MACE-MPA-0 (machine-learned potential) run on monoclinic MgZn₅CdSe₇ in Cm, no. 8 finished: bulk modulus = 52 GPa
WC run on rhombohedral RbAg₂RhF₆ in R3̄, no. 148 finished: bulk modulus = 47 GPa
PET-OMat-S (machine-learned potential) run on tetragonal Zr₂FeIn in P4/mmm, no. 123 finished: bulk modulus = 104 GPa
PET-OMat-S (machine-learned potential) run on tetragonal TaVSi₂Sb₂ in P4mm, no. 99 finished: bulk modulus = 137 GPa
rVV10 run on trigonal Sn₃S₅Se in P31m, no. 157 finished: bulk modulus = 36 GPa
HSE run on monoclinic Ba₂AgAuO₄ in C2/m, no. 12 finished: bulk modulus = 78 GPa
GGA-PBEsol run on hexagonal Ti₂Al in P6₃/mmc, no. 194 finished: bulk modulus = 122 GPa
GGA-PBEsol run on rhombohedral In₇AsSb₆ in R3m, no. 160 finished: bulk modulus = 44 GPa
PET-OMat-S (machine-learned potential) run on CsCaSbCl6 in P312 finished: bulk modulus = 12 GPa
HSE run on BaPdP in P63/mmc finished: bulk modulus = 72 GPa
rev-vdW-DF2 run on hexagonal CsKPdGe₂ in P6̄m2, no. 187 finished: bulk modulus = 17 GPa
PET-OMat-S+D3(BJ) (machine-learned potential) run on trigonal TiSn₃SSe₇ in P3m1, no. 156 finished: bulk modulus = 34 GPa
PET-OMat-S+D3(BJ) (machine-learned potential) run on trigonal CsGeP in P3m1, no. 156 finished: bulk modulus = 32 GPa
GGA-PBEsol run on TaSbO5 in P4/nmm finished: bulk modulus = 131 GPa
GGA-PBEsol run on hexagonal SrSb in P6₃/mmc, no. 194 finished: bulk modulus = 36 GPa
r²SCAN run on monoclinic YCuSnS₃ in P2₁/m, no. 11 finished: bulk modulus = 44 GPa
GGA-PBEsol run on rhombohedral Pb₂SbI in R3̄m, no. 166 finished: bulk modulus = 36 GPa
HSE run on BaSnWO6 in P312 finished: bulk modulus = 90 GPa
PET-OMat-S (machine-learned potential) run on Y2Ni4Ge2SbAs in Amm2 finished: bulk modulus = 108 GPa
GGA-PBEsol run on tetragonal Co₅Ni in P4/mmm, no. 123 finished: bulk modulus = 245 GPa
GGA-PBEsol run on KAlGeO4 in I-4 finished: bulk modulus = 51 GPa
PET-OMAD-S (machine-learned potential) run on MoSi2-type Ti2Pd in I4/mmm finished: bulk modulus = 137 GPa
PET-MAD-S 1.6 (machine-learned potential) run on tetragonal Mg₂Sc₂Au₂AgZn in P4̄m2, no. 115 finished: bulk modulus = 78 GPa
GGA-PBEsol run on Al5NP4 in Imm2 finished: bulk modulus = 97 GPa